Simulation summary

1. Al0.75Sc0.25N, layered hexagonal, buckling suppressed by constraint, La dopant on 16.7% of cation sites, epitaxially strained to the (0001) plane of the wurtzite phase at +2% biaxial strain, single Al28Sc12La8N48 SQS: HSE06 on r2SCAN+rVV10 geometries (remark: not checked against measurements) valence band maximum relative to that of the wurtzite film, aligned at the anions 0.54 eV, ΔEc (conduction-band edge minus that of the wurtzite film, anion-referenced) -0.48 eV
2. decomposition of chemisorbed or physisorbed AlHI2 to surface-bound AlHI and I on Al/Co-terminated CoAl(110): optB88-vdW//rev-vdW-DF2 (remark: this method puts whole depositions too far uphill; an adsorbate has partly split) reaction energy for separately adsorbed reactants and products -0.46 eV
3. H-terminated Si0.5Ge0.5(100)-(2×1) with one H per dimer atom, etch step (*Ge)2(*SiH)GeH + F(g) → (*Ge)2(*SiH)Ge• + HF(g) (F• taking H), in-plane cell area of 1.22 nm²: r2SCAN+rVV10 (remark: one random arrangement of the alloy) ZPVE term in ΔEr (sep. reactants → sep. products) 0.05 eV
4. an adlayer of Me-amd on Ru(10-15), 1.69 nm² cell, Me-amd: N,N'-dimethylacetamidinate: r2SCAN+rVV10//rev-vdW-DF2 (remark: not checked against measurements) coverage-dependent average formation energy per adsorbate, θ = 0.6 nm⁻², relative to CH4, NH3 and H2 in the gas phase 2.23 eV, coverage-dependent average formation energy per adsorbate, θ = 1.2 nm⁻², relative to CH4, NH3 and H2 in the gas phase 2.47 eV, coverage-dependent average formation energy per adsorbate, θ = 1.8 nm⁻², relative to CH4, NH3 and H2 in the gas phase 2.58 eV, coverage-dependent average formation energy per adsorbate, θ = 2.4 nm⁻², relative to CH4, NH3 and H2 in the gas phase 2.70 eV, coverage-dependent average formation energy per adsorbate, θ = 3.0 nm⁻², relative to CH4, NH3 and H2 in the gas phase 2.84 eV, coverage-dependent average formation energy per adsorbate, θ = 3.5 nm⁻², relative to CH4, NH3 and H2 in the gas phase 3.04 eV
5. clean Co(0001), Cl atom (in Cl2MoO; bonded to Mo) of reacted MoOCl4 (split into Cl2MoO (on Co) and 2 × Cl (on Co)), coverage 1.19 × 10¹⁴ cm⁻²: PBEsol ΔSCF on r2SCAN+rVV10 geometries (remark: its lab check passed, but had no case like this; other products may be lower) Cl 2p3/2 XPS peak position on a Fermi-referenced binding-energy scale calibrated with one measured line 198.28 eV
6. 4H-SiC, gallium substituting for carbon, 4H structure, defect on C_h with net charge +2 and 3 unpaired electrons, carrier scattering not included, mean over crystal directions: HSE06 (partly with r2SCAN force constants) + T-matrix and Boltzmann transport (remark: the same calculation in r2SCAN missed its lab check on dopants that give free carriers; the defect's scattering is probably a little low; leaves out scattering by the defect's spin or reorientation; rough, as it's largely extrapolated to long waves; from a small supercell, whose images affect the defect strongly) κL at room temperature with 1 × 10²¹ defects/cm³ 61.2 W m-1 K-1
7. cubic NiAl in Pm-3m, No. 221, vacancy-mediated migration of manganese, Al-site substitutional–vacancy pair, vacancy also on the Al site: DFT-r2SCAN Bader charge of Mn in the lowest-energy configuration 0.56 e, Mn magnetic moment in the lowest-energy configuration 3.73 μ_B, relaxation volume in the lowest-energy state -5.5 Å3, shortest Mn-Ni distance in the lowest-energy state 2.51 angstrom, shortest Mn-Al distance in the lowest-energy state 2.76 angstrom
8. prereaction complex for the ligand exchange RhCl(CO)2(g) + Al(CH3)3(g) → Rh(CH3)(CO)2(g) + Al(CH3)2Cl(g), singlet state: ωB97X-D3(BJ) ΔS with respect to the free reactants at 298 K and 1 bar -184.9 J/(mol K), r(Rh–Al) for the extra bond linking the two reactants 2.41 angstrom, Mayer bond index of the additional Rh–Al bond joining the two reactants 0.55, Hirshfeld charge of the first reactant fragment -0.01 e